Calculated properties

## GePb2Te3 (C2/m), in the unit cell of GeSn2Te3
HSE results
calculated Eg: 0.89 eV